optB88-vdW gives AgBr3 [R-3m] a mean atomic volume of 31.4 A^3/atom.
DFT (r2SCAN) gives Ga4NP2As [Cm] (under uniaxial strain of +1.5% in the [001] direction) a mean atomic volume of 18.4 A^3/atom.
r2SCAN+D3(BJ)-ATM predicts that C16H12Te2 [P21] has a mean atomic volume of 11.9 A^3/atom.
PET-OMAD-S (machine-learned potential) gives Ge2Sn3C3 [Pm] (under uniaxial strain of +0.75% in the [100] direction) a mean atomic volume of 17.6 A^3/atom.